DFT results

We ran r2SCAN meta-GGA on the α-cesium perrhenate(001) surface (space group I41/amd) (7.3 Å film) and found that its surface energy is 0.14 J/m2.

When the (111) surface of Ta (space group Im-3m) (6.7 Å film) is calculated with DFT (PBE), the surface energy is 2.79 J/m2. Measurements on Ta (bcc, Im-3m) find a mean surface energy of 2.8 J/m².

We ran DFT (PBE) on the alpha-PbO2-type stannic oxide(010) surface (space group Pbcn) (11.7 Å film) and found that its surface energy is 1.31 J/m2.

When the B2AsSb(11-20) surface (space group P3m1) (7.1 Å film) is calculated with DFT (PBE), the surface energy is 0.95 J/m2.